At the PBEsol+D3(BJ) level, B4P3Sb (P-43m, No. 215) (remark: doubtful: it includes the strain energy of another functional's geometry) shows a ΔE_mix vs. F-43m BP and F-43m BSb of 105.3 meV atom⁻¹.